First-principles data

hybrid DFT (HSE06) predicts that the point defect Sb(Si) (site 2 of 2) in MgBeSi2As4 [I-4] (1/16 substitution) (remark: doubtful: it includes the strain energy of another functional's geometry) has an energy of substitution of 1.5 eV. SevenNet-0 (machine-learned potential) predicts that the point defect Rh(Si) in Co2HfSi2 [I4/mmm] (1/10 substitution) has an energy of substitution of 1.3 eV. hybrid DFT (HSE06) predicts that the point defect Ga(B) (3-fold site) in Ti3B4 [C2/m] (1/20 substitution) has an energy of substitution of 3.7 eV. DFT (PBEsol) gives the point defect Mn(Fe) in Fe3Ga [Pm-3n] (1/24 substitution) an energy of substitution of 0.3 eV. AM05 predicts that the point defect In(Pb) in CsCl-type LiPb (1/16 substitution) (remark: doubtful: it includes the strain energy of another functional's geometry) has an energy of substitution of 0.0 eV. DFT (PBEsol) predicts that the point defect Pb(Ga) (next to 1 As and 3 Sb) in In5Ga2AsSb6 [Cm] (1/6 substitution) (remark: doubtful) has an energy of substitution of 0.7 eV. PET-OMat-S (machine-learned potential) predicts that the point defect Ta(Nb) in Heusler NbNi2Ga [Fm-3m] (1/8 substitution) has an energy of substitution of -0.1 eV. DFT (r2SCAN) predicts that the point defect Sb(As) in AlAs [P42/mnm] (1/16 substitution) has an energy of substitution of 1.0 eV. DFT (r2SCAN) gives the point defect S(O) (site 3 of 4) in Ba2WO5 [Pnma] (1/20 substitution) an energy of substitution of 3.1 eV. DFT (r2SCAN) predicts that the point defect Li(Pd) (11-fold site) in Pd2Ge [P31m] (1/18 substitution) has an energy of substitution of -0.3 eV. DFT (PBEsol) gives the point defect Pb(Mo) (site 2 of 3) in Ti2Mo5 [R-3m] (1/20 substitution) an energy of substitution of 1.8 eV. BEEF-vdW predicts that the point defect Ir(Co) in CoSi [P21/c] (1/16 substitution) (remark: doubtful: it includes the strain energy of another functional's geometry) has an energy of substitution of 0.1 eV. r2SCAN+rVV10 predicts that the point defect P(N) (next to 6 Ta) in Ta2NbCN2 [P3m1] (1/8 substitution) (remark: doubtful: it includes the strain energy of another functional's geometry) has an energy of substitution of 3.0 eV. DFT (PBEsol) predicts that the point defect Li(Cd) in Cd2GeAs4 [Pnma] (1/8 substitution) has an energy of substitution of -0.6 eV. r2SCAN+SOC predicts that the point defect K(Sr) (15-fold site) in Sr3Cu4Al2 [C2/m] (1/9 substitution) (remark: doubtful: it includes the strain energy of another functional's geometry) has an energy of substitution of 1.2 eV. DFT (PBEsol) predicts that the point defect Ra(Rb) (next to 3 Cu, 4 K, 4 Rb and 3 Sb) in Rb3K2CuSb2 [R-3m] (1/12 substitution) (remark: doubtful) has an energy of substitution of 0.4 eV.